First-principles data

Calculations on the initial uptake of HfCl4 with no inhibitor on Mo(110), with half a layer of O in threefold hollows (2×1) versus amorphous SiO2 with 4.1 OH per nm² (precursor at 10 Pa) with transition-state theory on rev-vdW-DF2//r2SCAN+rVV10 (no better than guessing on published processes) (remark: this method missed its lab check on sticking probabilities; first steps on ideal surfaces, not a film's selectivity; one patch of a glass that a learned potential made; the slab has a lower form; this approach missed its lab check on selectivity; uptake on O-covered Mo may be too high) yield a log10 of the uptake rate on O-covered Mo over that on SiO2 (150 °C) of 0.1, a log10 of the uptake rate on O-covered Mo over that on SiO2 (250 °C) of 0.4 and a log10 of the uptake rate on O-covered Mo over that on SiO2 (350 °C) of 0.9.